Task: estimate the r2SCAN result for an O atom (bonded to 3 In and 1 Ga; 3.43 Å from the defect) at interstitial H (charge +1; as a hydroxyl; nearest metals Zn at 2.4 Å, Zn at 2.5 Å, Zn at 2.6 Å, Ga at 2.6 Å and In at 2.6 Å) in amorphous InGaZnO4 cooled from the melt at 270 K/ps (remark: not checked against measurements; a learned potential made the glass; without the cell's charged background, about 0.2 eV higher per unit of positive charge; with the core hole its sign may differ).
Answer: initial-state O 1s binding-energy shift (relative to its element's mean in the defect-free film) -0.31 eV and initial-state O 1s binding-energy shift (relative to the same atom without the defect) -0.01 eV